Simulation summary

Crystal  Case  Method  Remark  Surface energy per unit area (mean of both faces) [J m⁻²]  Relative energy ΔE referenced to monoclinic P21/c bulk [meV per cation]
unsupported (-101) nanosheet comprising 7 cationic layers of m-ZrO2 (P21/c)  bare  one-shot HSE06 on r²SCAN+rVV10 orbitals and geometries  not checked against measurements  1.4  427.5